Computed values

Compound & Space group & measured & Functional & Energy of formation [eV per atom] \\
\hline
Ca3 N6 Ta1 Y2 & No. 12 & - & r²SCAN & -1.5 \\
Ca2 Cu1 Ga3 & No. 25 & - & r²SCAN & -0.5 \\
KSrFeCmO6 & F-43m & - & r2SCAN+U & -2.3 \\
C4H6O2N2 & Pc & - & r2SCAN+rVV10 & -0.3 \\
Mo1 Pd1 V2 & No. 129 & - & r²SCAN & -0.2 \\
Li2 Sb1 Tl1 & No. 225 & - & r²SCAN & -0.5 \\
Ba3 O9 Pa1 Pu2 & No. 12 & - & r²SCAN & -3.4 \\
Ca3 Ga3 Rh2 & No. 62 & - & r²SCAN & -0.7 \\
PbAcPuO6 & P-31c & - & r2SCAN+U & -2.5 \\
AsS (arsenic(II) sulfide) & No. 19 & AsS (realgar, P21/c): formation enthalpy -30.9 kJ/mol (298.15 K) & r2SCAN+rVV10 & 0.0 \\
Ba1 Ga1 Ni1 & No. 14 & - & r²SCAN & -0.4 \\
In1 Si2 Sr6 & No. 71 & - & r²SCAN & -0.4 \\
Bi2 Hf6 Ru1 & No. 189 & - & r²SCAN & -0.3 \\
Cu2 Ru1 Ta1 & No. 139 & - & r²SCAN & -0.1 \\
Pt8 Y1 & No. 139 & - & r²SCAN & -0.4 \\
Mg2Au2Zn & P4/mbm & - & r²SCAN & -0.4 \\
P1 Pd1 Rh1 & No. 62 & - & r²SCAN & -0.7 \\
Eu1 O8 Se2 V1 & No. 2 & - & r²SCAN & -1.9 \\
Ge3 Ir4 La2 P1 & No. 115 & - & r²SCAN & -0.9 \\
P1 Rh2 Sn1 Sr1 & No. 129 & - & r²SCAN & -0.8 \\
Nb4 Rh1 V3 & No. 123 & - & r²SCAN & -0.1 \\
Ba1 Mg1 Rh1 Sr1 & No. 160 & - & r2SCAN+rVV10 & -0.2 \\
Fe1 Pt2 & No. 194 & - & r²SCAN & -0.2 \\
As1 Mn5 & No. 65 & - & r²SCAN & -0.1 \\
Fe3 N1 Ni2 & No. 213 & - & r²SCAN & -0.1 \\
Cs1 H4 K2 Li1 & No. 63 & - & r²SCAN & -0.3 \\
La3PdGe3 & C2/m & - & r²SCAN & -1.0 \\
Ce1 F8 Na2 V1 & No. 10 & - & r2SCAN+U & -3.5 \\
Ag1 Al5 & No. 47 & - & r²SCAN & 0.0 \\
F6 Fe2 Sr1 & No. 12 & - & r2SCAN+U & -3.1 \\
K1 Mn1 Rb1 S1 Se2 & No. 12 & - & r2SCAN+rVV10 & -1.0 \\
Al3 La1 Ni1 & No. 62 & - & r²SCAN & -0.6 \\